Formula & Symmetry & System & Theory & Volume [Å³ per atom] \\
\hline
GaIn$_{4}$N$_{5}$ & I4/m & uniaxially strained by +0.8% along [100] & HSE06 & 12.0 \\